When amorphous Mg-doped HfO$_{2}$ (12 cation % Mg) is calculated with r²SCAN+rVV10 (remark: a learned potential made the glass), the ρ is 8.93 g/cm³.
When amorphous Ti78Hf22 oxide is calculated with r²SCAN+rVV10 (remark: a learned potential made the glass; this method failed its lab check; its conductivities tend to be low), the κ$_{AF}$ at 600 K is 1.29 W m-1 K-1.
When amorphous Zr-Hf-Ba-O (cation ratio Zr:Hf:Ba = 54:38:8) is calculated with r²SCAN+rVV10 (remark: a learned potential made the glass; this method failed its lab check; its conductivities tend to be low), the κ$_{AF}$ at 600 K is 0.984 W m-1 K-1.
When osmium incorporated on the zirconium site in amorphous ZrO$_{2}$ (site-to-site average) is calculated with HSE06 hybrid DFT (remark: this method missed its lab check; a learned potential made the glass), the -1 → -2 charge transition level above the valence band top, atoms fixed in the relaxed structure of charge state -1 is 4.73 eV, the unrelaxed charge transition level, energy below E$_{CBM}$, -1 → -2 in the -1 geometry is 0.48 eV, the -2 → -1 charge transition level above the valence band top, atoms fixed in the relaxed structure of charge state -2 is 2.85 eV and the unrelaxed charge transition level, energy below E$_{CBM}$, -2 → -1 in the -2 geometry is 2.36 eV.
We ran r²SCAN+rVV10 on amorphous Zn46Ga34Hf20 oxide (remark: a learned potential made the glass) and found that its ρ is 6.320 g/cm³, its Young's modulus (Y) is 101.264 GPa, its mean coordination of the cations is 4.649, its mean bond length ⟨d⟩ is 1.978 Å and its energy of formation is -2.244 eV per atom.
We ran r2SCAN meta-GGA on Mo$_{3}$W$_{2}$ glass (remark: a learned potential made the glass; some cells are partly ordered) and found that its c$_{v}$ (harmonic, 500 K) is 0.187 kJ/(kg K) and its c$_{v}$ (harmonic, 600 K) is 0.188 kJ/(kg K).
We ran r2SCAN meta-GGA on molybdenum-tungsten glass (79 at.% Mo and 21 at.% W) (remark: a learned potential made the glass; some cells are partly ordered) and found that its c$_{v}$ (harmonic, 500 K) is 0.214 kJ/(kg K) and its c$_{v}$ (harmonic, 600 K) is 0.215 kJ/(kg K).
We ran r2SCAN meta-GGA on amorphous tantalum-zirconium-nitrogen (61 at.% Ta, 26 at.% Zr and 13 at.% N) (remark: a learned potential made the glass; some cells are partly ordered) and found that its resistivity ρ at 300 K (Kubo-Greenwood) is 175 micro-ohm cm.
We ran r²SCAN+rVV10 on amorphous tin-arsenic-antimony-selenium (8 at.% Sn, 18 at.% As, 11 at.% Sb and 63 at.% Se) (remark: a learned potential made the glass) and found that its ⟨Z*⟩ of As is 1.85 e, its ⟨Z*⟩ of Sb is 2.97 e, its ⟨Z*⟩ of Se is -1.50 e and its ⟨Z*⟩ of Sn is 3.29 e.
When molybdenum-cobalt glass (77 at.% Mo and 23 at.% Co) is calculated with r2SCAN meta-GGA (remark: a learned potential made the glass; some cells are partly ordered), the c$_{v}$ (harmonic, 100 K) is 0.178 kJ/(kg K), the c$_{v}$ (harmonic, 150 K) is 0.227 kJ/(kg K), the c$_{v}$ (harmonic, 200 K) is 0.249 kJ/(kg K), the c$_{v}$ (harmonic, 250 K) is 0.261 kJ/(kg K), the c$_{v}$ (harmonic, 300 K) is 0.268 kJ/(kg K) and the c$_{v}$ (harmonic, 400 K) is 0.275 kJ/(kg K).
When amorphous Si-Ca-B-O (cation ratio Si:Ca:B = 62:23:15) is calculated with r²SCAN+rVV10 (remark: a learned potential made the glass), the longitudinal speed of sound is 5.52 km/s and the S-wave velocity is 3.16 km/s.
When amorphous Si-Mg-Al-O (cation ratio Si:Mg:Al = 64:29:7) is calculated with r²SCAN+rVV10 (remark: a learned potential made the glass), the ρ is 2.58 g/cm³.
We ran r²SCAN+rVV10 on amorphous (Si$_{0.94}$Zr$_{0.06}$)O$_{2}$ (remark: a learned potential made the glass) and found that its ρ is 2.34 g/cm³.
When an oxygen self-interstitial in amorphous SrTiO$_{3}$ (site-to-site average) is calculated with HSE06 hybrid DFT (remark: this method missed its lab check; a learned potential made the glass; only 1 of 6 sites gave a value), the 0 → -1 charge transition level above the valence band top, atoms fixed in the relaxed structure of charge state 0 is 5.13 eV and the unrelaxed charge transition level, energy below E$_{CBM}$, 0 → -1 in the 0 geometry is -0.17 eV.
When amorphous Al70Ta24Ti6 oxide is calculated with r²SCAN+rVV10 (remark: a learned potential made the glass), the c$_{v}$ (harmonic, 500 K) is 0.624 kJ/(kg K) and the c$_{v}$ (harmonic, 600 K) is 0.654 kJ/(kg K).
We ran r²SCAN+rVV10 on amorphous B$_{2}$O$_{3}$ (remark: a learned potential made the glass) and found that its ⟨Z*⟩ of B is 2.25 e and its ⟨Z*⟩ of O is -1.50 e.